Computed values

SevenNet-l3i5 (machine-learned potential) gives TiHf3C2Te2 (P-3m1) a bulk modulus B0 of 148 GPa.
MACE-MPA-0 (machine-learned potential) predicts that TiAg2Se3 (Cmc21) has a bulk modulus B0 of 34 GPa.